tantalum dioxide (100) (P42/mnm) on top of barium peroxide (001) (I4/mmm)
functional: r2SCAN+rVV10 with HSE06 band edges
remark: this method failed a lab check: a barrier's change between two metals on one substrate
electron injection barrier: 2.85 eV
hole injection barrier: 1.00 eV

P63/m Ba4Ta2O9(0001) on I-42m Cu2HgSiTe4(103)
functional: r2SCAN+rVV10
interface separation energy: 0.61 J m⁻²
shortest nearest-neighbour distance across the interface: 1.62 Å
interfacial dipole: -2.26 eV

Pnma MoGe2(100) on C2/m MgV2O6(10-1)
functional: r2SCAN+rVV10
remark: this method failed a lab check: work of separation
interface separation energy: 1.22 J m⁻²

beryllium telluride (110) (F-43m)/AlInAs2 (112) (P-4m2) [zincblende (110)] interface
functional: r2SCAN+rVV10
remark: not checked against measurements
valence band offset Ev(BeTe) − Ev(AlInAs2): -0.13 eV
conduction band offset Ec(BeTe) − Ec(AlInAs2): 0.78 eV

TiB2 on β-Ga2O3(-201)
functional: DFT (r2SCAN)
interfacial energy: -1.48 J m⁻²

dihafnium silicide deposited on O-terminated diamond (100)
functional: DFT (r2SCAN)
interfacial energy: -3.83 J m⁻²

P21/c ZrO2(110) on Fm-3m Ir(100)
functional: r2SCAN+rVV10
remark: an idealized interface; this method failed its lab check
inverse interfacial capacitance density in the static limit: 0.2 m²/F
added EOT (electronic + ionic response): 0.1 Å

scandium phosphide deposited on AlGaN2 (0001)
functional: DFT (r2SCAN)
interfacial energy: 0.53 J m⁻²